Simulation summary

interstitial O near the interface of amorphous SiO2 on amorphous InGaZnO4, 1.2 Å into the amorphous InGaZnO4 from interface 1, bonded to 1 In + 1 O at charge +2, bonded to 2 Ga + 1 In at charge -2 by DFT-HSE06 (remark: one site in one model; shallow levels aren't counted; includes a wider rearrangement of the stack; the defect moves or rebonds away from this site) -> energetically favored charge state with the Fermi level at the top of the valence band of amorphous InGaZnO4 2 e, q(EF = E_CBM), a-InGaZnO4 -2 e
SiC [P63mc, No. 186], recoiling C atom, polytype 4H, PKA site: one of the inequivalent sites, coordination: 4 Si, cell: 192 atoms, 0 K, recoil angle: ~3° to [000-1] and 3° to a bonded neighbor's direction, impact parameter: 0.1 Å to Si at 1.9 Å along the recoil axis, recoil energy: 97.2 eV, one trajectory by r2SCAN molecular dynamics -> displacement of the primary knock-on atom from its lattice site at 271.62 fs 2.32 Å, displacement of the primary knock-on atom from its lattice site at 404.99 fs 2.17 Å
the reaction CH3CH(CH3)OH* → CH3CH(CH3)O* + H* on Ru(0001) precovered with 1.9 chd per nm², 1.59 nm² cell, chd: 1,3-cyclohexadiene by harmonic transition-state theory on RPBE//rev-vdW-DF2 (remark: any barrier to entering the layer is left out; may be too fast, as any rise to the separated fragments isn't counted) -> common logarithm of the reaction probability per surface collision from the gas phase at 300 °C, layer blocking not included -11.0
amorphous In-Ga oxide (In:Ga = 2:1), In atom (neighbours O at 2.13, 2.13, 2.15, 2.33 and 2.46 Å; nearest metal Ga at 2.93 Å; 1.96 Å from the defect) with the most spin in its sphere at an O vacancy (charge +1; the missing O was bonded to 2 In and 1 Ga; nearest metals In at 2.0 Å, Ga at 2.0 Å, In at 2.0 Å, In at 3.5 Å and In at 3.9 Å) by LAK on r2SCAN geometries (remark: a learned potential made the glass; the structure isn't a minimum in HSE06; it may ionize in a larger cell; this form is never the stable one in HSE06) -> site-projected s spin magnetisation (PAW sphere) 0.069 electrons, spin-up minus spin-down p occupancy of the atom's PAW sphere 0.047 electrons, d-projected spin population within the atomic PAW sphere 0.007 electrons
Ga-Zn-O in the amorphous phase (Ga:Zn at. ratio 2:1), O atom (bonded to 2 Ga and 1 Zn at 1.80 to 2.10 Å) (the lower in coupling of 2 such), undefected host, quenched structure no. 7 by DFT-r2SCAN (remark: such values missed their lab check; a learned potential made the glass; the sign means little, as η is near 1) -> NQCC C_Q for ¹⁷O -4.83 MHz, EFG asymmetry parameter η 0.94
diffusion of the pair of substitutional Cl and a vacancy on Si sites along the (114)[1-10] symmetric tilt grain boundary in C11b MoSi2 by RPBE (remark: not checked against measurements) -> activation energy for migration along [1-10] 2.40 eV, activation energy for migration along [22-1] 3.68 eV, lowest-direction migration energy relative to bulk 1.03 eV, migration barrier in the easiest direction minus the bulk's, plus the segregation energy -1.99 eV
wurtzite AlN [P63mc, No. 186], C_N–Ca_Al pair, -1 charge state, S = 1/2, near-C3v symmetry by DFT-HSE06 -> net unpaired spin on all aluminum atoms combined 0.05 electrons, net unpaired spin on all carbon atoms combined 0.71 electrons, net unpaired spin on all calcium atoms combined 0.09 electrons, net unpaired spin on all nitrogen atoms combined 0.15 electrons
diamond-cubic Ge [Fd-3m, No. 227], Ti_i, at the measured lattice, charge +1, spin 3/2, about Td symmetry, nucleus: Ge with 4 Ge at 2.45 Å, 6.33 Å from the atom with the most spin, mean of 24 alike by PBEsol on HSE06 geometries -> site spin magnetisation (Voronoi-cell integration) 0.006 electrons
(CH3)3SiN(CH3)2 adsorbed on bare Re(0001), molecular adsorption, coverage 0.95 nm⁻² by r2SCAN+rVV10 -> deformation energy of the surface 0.12 eV, distortion energy of the adsorbate, E_dist,ads 0.33 eV, interaction energy of the deformed adsorbate and surface -1.88 eV, dispersion component of the adsorption energy from the nonlocal correlation functional -0.81 eV
monoclinic ZrO2 [P21/c], Cl on O's site next to a vacancy of O, charge 0, spin 1/2, on the O site with 3 Zr at a mean 2.09 Å and the O site with 3 Zr at a mean 2.09 Å, about C1 symmetry, nucleus: Zr with 6 O at 2.03 to 2.32 Å and 1 Cl at 2.47 Å, 4.59 Å from the atom with the most spin by r2SCAN on HSE06 geometries (remark: not checked against measurements) -> e²qQ/h (⁹¹Zr) -30.8 MHz
Ir(111)-(2×2) with 0.25 ML of O in fcc sites, S atom (bonded to O and 2 Cl, and to Ir of the surface) of intact adsorbed SOCl2, surface coverage 0.98 nm⁻² by PBEsol ΔSCF on r2SCAN+rVV10 geometries (remark: at best metastable, as a reacted form is lower) -> EB(S 2p3/2) (EF = 0, calibrated to one experimental line) 165.61 eV
In-Zn-O in the amorphous phase (In:Zn at. ratio 2:1), Zn atom (bonded to 4 O; 2.58 Å from the defect) at an O vacancy (charge +2; the missing O was bonded to 2 In and 1 Zn; nearest metals In at 2.4 Å, Zn at 2.6 Å, In at 2.8 Å, In at 3.0 Å and In at 3.1 Å) by DFT-r2SCAN (remark: such values missed their lab check; a learned potential made the glass) -> ⁶⁷Zn C_Q 57.1 MHz, EFG asymmetry parameter η 0.12
amorphous Hf2Si2O5N2, reaction Hf-N + H2 → Hf-H + H-N of one molecule with one Hf-N bond, at one 2.22 Å bond picked as typical, with the attacked Hf bonded to 3 O and 4 N, and the leaving N to 4 Hf at angles of 94°, 112° and 113° to the bond by r2SCAN+rVV10 (remark: a learned potential made the glass; includes a lasting rearrangement of the glass) -> zero-point contribution to the precursor-state energy (referenced to the gas-phase molecule and pristine glass) 0.09 eV
Si0.5Ge0.5(100) with OH and H coadsorbed at the Si and Ge sites, respectively, of every dimer, on alternate sides of the row, Zr atom (in C11H24N3Zr; bonded to 3 N and 5 C, and to O of the surface) of reacted ZrCp(NMe2)3 (turned into C11H24N3Zr (with H from the slab, on O)), surface coverage 0.82 nm⁻² by r2SCAN ΔSCF on r2SCAN+rVV10 geometries (remark: not checked against measurements; one random arrangement of the alloy; other products may be lower; less sure, as electrons probably drifted into a level that the hole pulls down; less sure for a transition metal in a compound) -> Zr 3d5/2 core-level shift (CLS) vs. gas-phase CpZr(NMe2)3 Zr bonded to 3 N and 5 C -0.28 eV, final-state (screening) part of the Zr 3d5/2 shift (relative to Zr bonded to 3 N and 5 C in gaseous ZrCp(NMe2)3) -1.16 eV
diamond (C), Al_C–B_C pair, charge -1, spin 1/2, about C3v symmetry, nucleus: C with 4 C at 1.53 to 1.55 Å, 2.57 Å from the atom with the most spin, mean of 6 alike by r2SCAN on HSE06 geometries (remark: in a test radical the isotropic part was over 25% off the all-electron value) -> A_iso(¹³C) 4.37 MHz, b(¹³C) (where A∥ = a + 2b) 1.04 MHz
Zr occupying a Cu site at the coincidence-site-lattice Σ5 (310)[001] symmetric tilt boundary in θ-CuAl2, one segregated atom for every 0.91 nm² of boundary by RPBE (remark: not checked against measurements; a lower, rearranged form isn't counted; may depend strongly on the coverage) -> ΔE_seg for the lowest-energy segregation site, bulk CuAl2 substitutional reference (negative = attractive) -1.08 eV
ordered Hf0.5Zr0.5O2 [Pc, No. 7], Zn_Hf, spin-polarized, total moment 1 μB at charge state -1 and 0 μB at charge state -2 by HISS (remark: one charge is never the lowest (negative U)) -> configuration coordinate displacement ΔQ for the -1/-2 transition 3.29 amu^½ Å, maximum atomic displacement between charge states -1 and -2 0.25 Å
attack of F⁻(aq) that cleaves the Zr–O linkage in ZrF3–OSi(OH)3 (a molecular model of zirconium silicate), 1 M etchant, 3 more waters treated explicitly, bond from the metal to the incoming group forms first by ωB97M-V/SMD//B3LYP-D4 (remark: this method missed its lab check; rough, as its top isn't a saddle; the metal has fewer neighbors than in many solids, so may react far more easily than its film; the metal may hold too few waters; ωB97M-V's barriers on metals are below measured ones; forms with a further bridge, which can be much lower, were left out) -> gas-phase electronic contribution to ΔG‡ at 25 °C 12.1 kJ/mol, implicit solvation contribution to the free energy barrier at 25 °C 50.2 kJ/mol, zero-point component ΔE_ZPE of the Gibbs activation energy at 25 °C -7.5 kJ/mol, thermal enthalpy contribution to ΔG‡ at 25 °C 0.2 kJ/mol, −TΔ‡S (25 °C) -2.1 kJ/mol
OSiMe3/OH-terminated a-SiO2 (2.1 and 2.1 groups/nm², respectively), band of the bend of OH bonded to Si (mixed with the Si-O stretch of OH bonded to Si; motion of the slab's own bonds; one mode per cell), 1.5 nm² surface cell by DFT-PBEsol (remark: not checked against measurements; one small patch, and a learned potential made the glass) -> absolute IR intensity A per cell (E-field perpendicular to the surface) 0.3 km/mol
B1 MgO, F_O–Ga_Mg pair, charge +1, spin 1/2, about C4v symmetry, nucleus: Mg with 1 F at 1.95 Å and 5 O at 1.99 to 2.10 Å, 4.49 Å from the atom with the most spin by DD-PBE0 on HSE06 geometries (remark: this charge is never the stable one) -> ²⁵Mg quadrupolar coupling constant CQ -3.19 MHz, site spin magnetisation (Voronoi-cell integration) 0.003 electrons
polar Pca2₁ Hf0.5Zr0.5O2 containing Er on 6.25% of cation sites together with compensating O-site vacancies on 1.56% of O sites, (001) film, +2% biaxial strain, Hf15Zr15Er2O63 SQS cell, homogeneous polarization switching with polar and spacer layers interchanged by HSE06 on r2SCAN+rVV10 geometries (remark: not checked against measurements; the path passes a structure below both polar states; probably an upper bound; may be too low, as this method's own top may lie elsewhere) -> ferroelectric switching barrier 7.8 meV per formula unit
α-quartz GeO2 [P3121], F on O's site, net spin 0 μB at charge +1 and 1 μB at charge 0 by HISS (remark: one charge is never the lowest (negative U); one vibration describes it poorly; from an extrapolated curve; such barriers missed their lab check, and real ones can be far lower) -> classical barrier to electron trapping by the defect in charge state +1, from configuration-coordinate curves 0.14 eV, Eb (Marcus), electron capture, q = +1 0.12 eV, Marcus-theory energy barrier to hole capture, initial charge 0 0.98 eV
Si dangling bond back-bonded to three C atoms near the interface of SiO2 on the polar faces of 4H-SiC (model 3), 0.6 Å into the 4H-SiC from interface 1, the Si face, (0001), of 4H-SiC against SiO2, total charge 0, reaction: Si• + NH3 → Si-NH2 + H by RPBE (remark: one path at one site in one model; the bonds that change differ from those named; the released atom ends up bonded, not free; not checked against measurements) -> EIS relative to neutral DB + NH3(g) -0.31 eV, TS energy referenced to the separated reactants, neutral dangling bond and gas-phase NH3 0.41 eV, energy of the final state with respect to the neutral dangling bond plus free NH3 -1.01 eV
In-Zn-O in the amorphous phase (In:Zn at. ratio 1:1), O atom (neighbours Zn at 1.95 Å (which has 4 O), Zn at 1.96 Å (4 O), In at 2.10 Å (3 O), In at 2.51 Å (5 O); 2.86 Å from the defect) at an O vacancy (charge 0; the missing O was bonded to 1 In and 2 Zn; nearest metals In at 1.2 Å, Zn at 1.8 Å, Zn at 1.8 Å, In at 3.4 Å and Zn at 3.5 Å) by LAK ΔSCF on r2SCAN geometries (remark: not checked against measurements; a learned potential made the glass) -> O 1s chemical shift in binding energy, referenced to the average of all O sites in the defect-free film 0.03 eV
the gas-phase abstraction Cu(P(CH3)3)Cp + NH2 → Cu(P(CH2)(CH3)2)Cp + NH3 by transition-state theory with Eckart tunneling on ωB97M-V//ωB97X-D3(BJ) (remark: not checked against measurements; overstated, as the saddle lies below the reactants) -> log10 k at 100 °C (high-pressure limit, k in cm³ molecule⁻¹ s⁻¹) -13.6, log10 k at 200 °C (high-pressure limit, k in cm³ molecule⁻¹ s⁻¹) -13.6, log10 k at 300 °C (high-pressure limit, k in cm³ molecule⁻¹ s⁻¹) -13.6, log10 k at 400 °C (high-pressure limit, k in cm³ molecule⁻¹ s⁻¹) -13.6
clean (100)-oriented TiN surface, N atom (in C4H12HfN2; bonded to 2 C and Hf, and to Ti of the surface) of the adsorbed product of the step Hf(NMe2)3* → Hf(NMe2)2* + NMe2* (earlier: Hf(NMe2)4 dissociates at its bond to NMe2), surface coverage 0.86 nm⁻² by r2SCAN ΔSCF on r2SCAN+rVV10 geometries (remark: its lab check passed, but had no case like this; the program warned about the relaxation's electronic state; the product may have lower forms) -> EB(N 1s) (EF = 0, calibrated to one experimental line) 398.94 eV, N 1s chemical shift referenced to the substrate's own N 1s line 1.72 eV, ΔBE_initial(N 1s) vs. substrate peak 0.55 eV, N 1s final-state shift vs. the substrate line 1.17 eV
Ga-Zn-O in the amorphous phase (Ga:Zn at. ratio 1:2), Ga atom (bonded to 4 O; 3.92 Å from the defect) at an O vacancy holding one H (charge -1; as H on metal; the missing O was bonded to 4 Zn; nearest metals Zn at 1.8 Å, Zn at 1.8 Å, Zn at 2.0 Å, Zn at 2.2 Å and Ga at 3.1 Å) by HSE06 on r2SCAN geometries (remark: such values missed their lab check; a learned potential made the glass; it may ionize in a larger cell; metals trap two of the electrons, and in HSE06 such forms are almost never as stable as charge +1) -> nuclear quadrupole coupling constant C_Q of ⁷¹Ga 14.4 MHz
wurtzite GaN [P63mc], Li on Ga's site next to Mn on Ga's site, charge -2, spin 2, about Cs symmetry, nucleus: Ga with 4 N at 1.89 to 1.96 Å, 3.15 Å from the atom with the most spin, mean of 2 alike by r2SCAN on HSE06 geometries -> ⁶⁹Ga quadrupolar coupling constant CQ -15.2 MHz, site spin magnetisation (Voronoi-cell integration) 0.018 electrons
vacant In site near the interface of HfO2 with In-terminated InAs(001), 3.5 Å into the InAs from interface 2, the lower cation-terminated (001) face of InAs against HfO2, at a site bonded to 4 As by DFT-HSE06 (remark: one site in one model) -> total spin magnetic moment (q = 0) 1 μB, shortest As–As internuclear distance across the vacancy with defect charge q = 0 3.61 Å, Hirshfeld spin on the main spin-bearing atom, As, q = 0 0.71 μB
missing W atom near the interface between an amorphous HfO2 overlayer and monolayer WS2, 3.1 Å inside the 1L-WS2 from interface 2, site with 6 bonds to S by HSE06+D3(BJ) (remark: one site in one model; a metastable level; not converged with the cell's size; this method missed its lab check) -> CTL (+2/0) referenced to the VBM of single-layer WS2 0.67 eV
substitutional In on the S site in freestanding 1T-SnS2 monolayer by r2SCAN+rVV10 (remark: the same atoms are lower as another defect; not checked against measurements) -> formation energy of the neutral defect relative to solid In and α-S 2.27 eV
HfSSe (Se-Hf-S from the bottom) on GaSe bilayer with the GaSe layer on AbbA and the HfSSe layer on AcB sites, bottom-up stacking notation, uppercase anions, strained into a commensurate 1×1 cell by optB86b-vdW (remark: not checked against measurements; sensitive to the choice of valence shells) -> energy difference from the AbbA BaC stacking order 62.17 meV per unit cell, van der Waals gap (distance between facing atomic planes) 3.742 Å